Ti(HN(CH3)2)(N(CH3)2)N adsorbed on N/Ti-terminated TiN(100) by rev-vdW-DF2 -> d(Ti_ads–N_surf), shortest 1.97 angstrom, d_min(Ti_ads-Ti_surf) 2.77 angstrom, d(N_ads–Ti_surf), shortest 1.93 angstrom, longest Ti-N bond length in the adsorbate 2.25 angstrom, longest C-N bond length in the adsorbate 1.48 angstrom